First-principles data

At the DFT-PBEsol level, Al₃GaP₂As₂ [R3m] shows an average volume per atom of 21.6 Å³/atom.